amorphous SiO$_2$ film surface with an areal OH density of 4.1/nm², reaction O-H* + MoO2Cl2 → O-MoO2Cl* + HCl at a full inhibitor layer of (dimethylamino)trimethylsilane (bound by SiMe3(NMe2) + H* → SiC3H9* + C2H7N; 2.8 per nm²), less one molecule per cell,, 1.45 nm² supercell, gas pressure 10 Pa by transition-state theory on ωB97M-V//r2SCAN+rVV10 (remark: not checked against measurements; one patch of a glass that a learned potential made; the slab has a lower form; with estimated vibrations) => log10 of the net turnover frequency in s⁻¹ at 250 °C, neglecting competing reactions -3.3, log10 of the net turnover frequency in s⁻¹ at 400 °C, neglecting competing reactions -2.6, log10 of the net turnover frequency in s⁻¹ at 550 °C, neglecting competing reactions -2.1